Compound  Symmetry  System  Method  Remark  Result
zirconium platinum aluminum antimonide (Zr2Pt2AlSb)  No. 122  -  PBEsol  -  ΔEf -1.04 eV per atom
ordered Cd0.2Mg0.8S0.2Se0.8  No. 119  -  vdW-DF-cx  -  calculated VBM–CBM gap 2.19 eV
magnesium tin sulfide (MgSn2S3)  No. 164  -  PET-MAD-S 1.6 (machine-learned potential)  without LO-TO splitting  highest-frequency Γ mode without LO–TO splitting 273 cm⁻¹
Ti-Ni-Ga compound TiNiGa  No. 189  +1% biaxial strain in the (10-10) plane, other dimensions held  HSE06  -  calculated VBM–CBM gap 0.00 eV